Simulation summary

1. CuAu-ordered Ga₀.₅Al₀.₅As (space group P4̄m2, No. 115): r²SCAN bulk modulus 74 GPa
2. Sr(SCN)₂ (space group C2/c, No. 15): GGA-PBEsol bulk modulus 26 GPa